- Cs3LaLu2S6 (C2/m): PET-OMat-S (machine-learned potential) bulk elastic modulus 40 GPa
- AlCo8NbTa2 (C2/m): MACE-MPA-0 (machine-learned potential) bulk elastic modulus 231 GPa
- In5GaSb2As4 (Pm): MACE-MPA-0 (machine-learned potential) bulk elastic modulus 47 GPa
- Ga2N3Sc (Cm): MACE-MPA-0 (machine-learned potential) bulk elastic modulus 130 GPa
- ordered Si0.5Sn0.125Ge0.375 (Pm-3m): DFT-PBEsol bulk elastic modulus 86 GPa
- ordered BiOI0.25Br0.75 (Pm): DFT-PBEsol bulk elastic modulus 35 GPa
- GaSc2AlO6 (R3): SevenNet-l3i5 (machine-learned potential) bulk elastic modulus 176 GPa
- Ti8CN3 (Cmmm): DFT-PBEsol bulk elastic modulus 213 GPa
- Ga3In3P5Sb (P31m): PET-OMat-S+D3(BJ) (machine-learned potential) bulk elastic modulus 66 GPa
- L12 Pd3Au (Pm-3m): PET-OMAD-S (machine-learned potential) bulk elastic modulus 173 GPa
- ordered CdTe0.125Se0.75S0.125 (F-43m): Stillinger-Weber (force field) bulk elastic modulus 53 GPa
- AlInS3 (R32): PET-MAD-S 1.6 (machine-learned potential) bulk elastic modulus 92 GPa
- Sn3Pb3Ge6Si8 (Pm): PET-MAD-S 1.6 (machine-learned potential) bulk elastic modulus 59 GPa
- ordered CuBr0.75Cl0.25 (P-43m): DFT-r2SCAN bulk elastic modulus 51 GPa
- ordered Ta0.5Nb0.5N (P-6m2): PET-OMat-S (machine-learned potential) bulk elastic modulus 332 GPa
- FeTa (Pm-3m): PET-OMat-S (machine-learned potential) bulk elastic modulus 207 GPa
- LaNb2O16Ta2Y3 (C2): MACE-MPA-0 (machine-learned potential) bulk elastic modulus 134 GPa
- face-centered cubic Ac: DFT-PBEsol bulk elastic modulus 26 GPa
- BeZr5 (R32): PET-OMAD-S (machine-learned potential) bulk elastic modulus 92 GPa
- CaS3SeSn3 (P4/mmm): DFT-PBEsol bulk elastic modulus 60 GPa
- Ti12BCSi4 (P-62m): PET-OMat-S (machine-learned potential) bulk elastic modulus 148 GPa
- CrSb2Ti (P-3m1): PET-OMat-S (machine-learned potential) bulk elastic modulus 77 GPa
- CuIn4 (Ccce): PET-OMAD-S (machine-learned potential) bulk elastic modulus 52 GPa
- ordered InSe0.5S0.5 (C2/m): DFT (LDA) bulk elastic modulus 43 GPa
- Nb3Cr3Ga2 (R32): PET-OMat-S (machine-learned potential) bulk elastic modulus 163 GPa
- In4GaAs5 (R3m): DFT-PBEsol bulk elastic modulus 57 GPa
- Ba2O6RuSn (Fm-3m): SevenNet-0 (machine-learned potential) bulk elastic modulus 138 GPa
- c-Si: MACE-MPA-0 (machine-learned potential) bulk elastic modulus 86 GPa [experimental value: bulk modulus 99 GPa (diamond)]
- ordered ZnS0.8Se0.2 (R3m): PET-OMat-S (machine-learned potential) bulk elastic modulus 66 GPa
- ordered Al0.5In2.5GaN3As (Imm2): PET-OMat-S (machine-learned potential) bulk elastic modulus 99 GPa
- ordered GaSb0.75As0.25 (P-43m): DFT-PBEsol bulk elastic modulus 55 GPa
- LaSi2Ti (Pmn2_1): PET-MAD-S 1.6 (machine-learned potential) bulk elastic modulus 88 GPa